DFT results

GGA-PBEsol gives IrPTe (P213) an E_f of -0.6 eV atom⁻¹. PET-MAD-S 1.6+D3(BJ) (machine-learned potential) predicts that ClI2Rh (C2/m) has an E_f of -0.7 eV atom⁻¹. optB88-vdW gives Br3LiSn (P21/m) (remark: doubtful: it includes the strain energy of another functional's geometry) an E_f of -1.4 eV atom⁻¹. r²SCAN+SOC predicts that Al2Pt3 (P63/mmc) (remark: doubtful: it includes the strain energy of another functional's geometry) has an E_f of -0.9 eV atom⁻¹. r²SCAN+SOC predicts that B2Mo5P (I4/mcm) has an E_f of -0.4 eV atom⁻¹. r²SCAN gives MoNbTa2W2 (I4mm) an E_f of -0.1 eV atom⁻¹. GGA-PBEsol predicts that Al3Ru6TaTi2 (P-3m1) has an E_f of -0.7 eV atom⁻¹. rSCAN predicts that SrAs2Se2S2 (P1) has an E_f of -0.8 eV atom⁻¹.